| formula | system | theory | remark | d_min(O_ads-Sn_surf) [Å] | largest C-O bond length change upon adsorption [Å] | largest Si-O bond length change upon adsorption [Å] |
|---|---|---|---|---|---|---|
| Si(OEt)4 adsorbed on bare rutile SnO2(110) | non-dissociative adsorption, θ = 0.78 nm⁻² | r²SCAN+rVV10 | at best metastable, as a reacted form is lower in r2SCAN+rVV10 | 2.27 | 0.068 | 0.061 |